Computed values

With r²SCAN+rVV10 with independent particles and HSE06's gap, at 589 nm, we obtain for Li2Br3O2(ClO2) (space group P1) (gap: HSE06, wavelength: 589, thickness: 500) a n at 589 nm (for ħω < direct Eg) of 1.91 and an optical birefringence at λ = 589 nm (provided ħω is below the direct bandgap) of 0.754.
Calculations on Mg2CdMoO6 (space group R3) (gap: HSE06, wavelength: 589, thickness: 500) with r²SCAN with independent particles and HSE06's gap, at 589 nm yield a n at 589 nm (for ħω < direct Eg) of 2.37 and an optical birefringence at λ = 589 nm (provided ħω is below the direct bandgap) of 0.040.
Calculations on Tl2SiF6 (space group Fm-3m) (gap: own, wavelength: 589, thickness: 500) with r²SCAN with independent particles and r²SCAN's gap, at 589 nm yield a n at 589 nm (for ħω < direct Eg) of 1.71 and an optical birefringence at λ = 589 nm (provided ħω is below the direct bandgap) of 0.000.
Calculations on tin tungstate (space group P21/c) (gap: G0W0, wavelength: 589, thickness: 500) with r²SCAN with independent particles and G0W0's gap, at 589 nm yield a n at 589 nm (for ħω < direct Eg) of 2.35 and an optical birefringence at λ = 589 nm (provided ħω is below the direct bandgap) of 0.150.
Calculations on Ba2SbO4 (space group C2/m) (gap: HSE06, wavelength: 589, thickness: 500) with r²SCAN with independent particles and HSE06's gap, at 589 nm yield a n at 589 nm (for ħω < direct Eg) of 2.44 and an optical birefringence at λ = 589 nm (provided ħω is below the direct bandgap) of 0.403.
With r²SCAN with independent particles and HSE06's gap, at 589 nm, we obtain for KHg2InO4 (space group C2/m) (gap: HSE06, wavelength: 589, thickness: 500) a n at 589 nm (for ħω < direct Eg) of 2.07 and an optical birefringence at λ = 589 nm (provided ħω is below the direct bandgap) of 0.404.